Simulation summary

methylated amorphous SiO2 (a model of SiOCH), with 2.8 Si-CH3 and 1.4 OH per nm², full inhibitor layer of trimethoxy(phenyl)silane (bound by SiPh(OMe)3 + H* → SiC8H11O2* + CH4O), 1.45 nm² cell, 0.7 molecules per nm² / r²SCAN+rVV10 (remark: another form might fill its gaps; one patch of a glass that a learned potential made; the slab may have a lower form; this layer may not form) / van der Waals surface coverage 0.33 / diameter of the largest pinhole in the layer 7.8 Å / ⟨z_top⟩ of the adsorbed molecules relative to the surface 3.8 Å
clean W(110), inhibitor layer of 1-octanethiol (bound by OctSH → C8H17S* + ½ H2), surface cell area 1.48 nm², 0.7 molecules nm⁻² / r²SCAN+rVV10 / van der Waals surface coverage 0.34 / diameter of the largest pinhole in the layer 8.1 Å / ⟨z_top⟩ of the adsorbed molecules relative to the surface 4.8 Å
bare amorphous HfO2, full inhibitor layer of butanethiol (bound by BuSH → C4H9S* + H*), 1.19 nm² cell, 0.8 molecules per nm² / r²SCAN+rVV10 (remark: one more molecule would fit; one patch of a glass that a learned potential made) / van der Waals surface coverage 0.33 / diameter of the largest pinhole in the layer 7.6 Å / ⟨z_top⟩ of the adsorbed molecules relative to the surface 3.4 Å
clean Cu(111), inhibitor layer of thiophene (bound by thiophene → C4H3S* + ½ H2), surface cell area 1.48 nm², 0.7 molecules nm⁻² / r²SCAN+rVV10 / van der Waals surface coverage 0.18 / diameter of the largest pinhole in the layer 9.2 Å / ⟨z_top⟩ of the adsorbed molecules relative to the surface 4.1 Å